Simulation summary

ZrPdSn (F4̄3m) (temperature: 300) was studied in HSE, where its lattice thermal conductivity along c at 300 K by the Boltzmann equation in HSE06 equals 16.22 W/(m K).